An O atom (neighbours Ga at 1.83 Å (which has 4 O), Zn at 1.89 Å (3 O), Zn at 1.97 Å (4 O); 2.54 Å from the defect) at an O vacancy holding one H (charge -1; as H on metal; the missing O was bonded to 1 Ga and 2 Zn; nearest metals Ga at 1.8 Å, Zn at 2.0 Å, Zn at 2.7 Å, Ga at 3.0 Å and Ga at 3.3 Å) in amorphous InGaZnO4 (cooled at 3 K/ps) was studied in r²SCAN ΔSCF (remark: not checked against measurements; a learned potential made the glass; metals trap two of the electrons, and in HSE06 such forms are almost never as stable as charge +1; includes a lasting rearrangement of the glass; without the cell's charged background, about 0.2 eV higher per unit of positive charge), where its core-level O 1s binding-energy shift (relative to its element's mean in the defect-free film) equals -0.41 eV.